Calculated properties

| Formula | Space group | System | Method | Remark | Highest zone-center phonon [cm⁻¹] |
|---|---|---|---|---|---|
| Ca3SnF2 | Cmcm | +0.8% biaxial strain in the (001) plane | r2SCAN | without LO-TO splitting | 407 |